We ran r²SCAN on HSE06 geometries on a complex of a vacancy and a substitutional S impurity (V_Si–S_Si) in diamond cubic silicon (Fd-3m, #227) (charge +1, spin 1/2, about Cs symmetry, nucleus: Si with 4 Si at 2.35 to 2.36 Å, 5.92 Å from the atom with the most spin, mean of 2 alike) (remark: the isotropic part lacks core polarization) and found that its ²⁹Si Fermi contact term is -12.6 MHz and its b(²⁹Si) (A∥ = a + 2b) is -2.05 MHz.